First-principles data

CsCl-type FeSi(110) surface, film thickness 5.8 Å; WC (remark: doubtful: it includes the strain energy of another functional's geometry); surface energy 2.13 J m-2
MnAu5Cu6(001) surface (Immm), film thickness 11.8 Å; GGA-PBEsol; surface energy 1.41 J m-2
AcZnPO(100) surface (P4/nmm), film thickness 18.3 Å; r²SCAN; surface energy 0.92 J m-2
Zr2Ti3Ge4 (P21/c), (010) surface, 3.4 Å film; PET-OMat-S (machine-learned potential); surface energy 1.93 J m-2
Ag2Ga2SSe3 (C2), (100) surface, 5.4 Å film; HISS (remark: doubtful: it includes the strain energy of another functional's geometry); surface energy 0.72 J m-2
KBiSe2(11-20) surface (R3m), film thickness 8.4 Å; GGA-PBEsol; surface energy 0.35 J m-2
Fe2Al (I41/amd), (001) surface, 16.7 Å film; r²SCAN; surface energy 1.83 J m-2
Rb2PdI6(101) surface (I4/m), film thickness 19.0 Å; HSE; surface energy 0.05 J m-2
LaNiCuAl2(100) surface (P4/nmm), film thickness 10.6 Å; r²SCAN; surface energy 1.35 J m-2
Ti3Ga2N(001) surface (P4132), film thickness 10.2 Å; r2SCAN+rVV10 (remark: doubtful: it includes the strain energy of another functional's geometry); surface energy 2.43 J m-2
Ir(0001) surface (P63/mmc), film thickness 15.5 Å; r²SCAN; surface energy 2.60 J m-2
Sc4Pd2NiZn(11-20) surface (R-3m), film thickness 11.5 Å; HSE (remark: doubtful: it includes the strain energy of another functional's geometry); surface energy 1.26 J m-2
Pd2InSb(001) surface (P21/c), film thickness 12.3 Å; GGA-PBEsol; surface energy 1.31 J m-2
Ti3MoPt(001) surface (Cmcm), film thickness 6.6 Å; HSE (remark: doubtful: it includes the strain energy of another functional's geometry); surface energy 2.39 J m-2
Rh2PtIn(100) surface (I4/mmm), film thickness 6.0 Å; HISS (remark: doubtful: it includes the strain energy of another functional's geometry); surface energy 1.86 J m-2
La3Zn2Ga (Cmmm), (100) surface, 5.2 Å film; mBEEF (remark: doubtful: it includes the strain energy of another functional's geometry); surface energy 0.77 J m-2
BaFe2H6(10-11) surface (P6/mmm), film thickness 6.2 Å; r²SCAN; surface energy 0.63 J m-2
Sc2Co3Ga(10-10) surface (P63/mmc), film thickness 4.3 Å; r²SCAN; surface energy 1.78 J m-2
Ba4AsBr5(100) surface (Immm), film thickness 9.7 Å; r2SCAN+rVV10; surface energy 0.51 J m-2
Cs3AuGe4(100) surface (Pmmn), film thickness 7.1 Å; r2SCAN+D3(BJ) (remark: doubtful: it includes the strain energy of another functional's geometry); surface energy 0.32 J m-2
PdAu2Sn4(010) surface (C2/m), film thickness 6.3 Å; HSE (remark: doubtful: it includes the strain energy of another functional's geometry); surface energy 0.76 J m-2
CoPt2Ni(100) surface (I4/mmm), film thickness 9.4 Å; r²SCAN; surface energy 2.20 J m-2
V3PtN(100) surface (C2/m), film thickness 13.2 Å; HSE (remark: doubtful: it includes the strain energy of another functional's geometry); surface energy 2.71 J m-2
LaIrIn2(010) surface (Cmcm), film thickness 15.3 Å; r²SCAN; surface energy 0.90 J m-2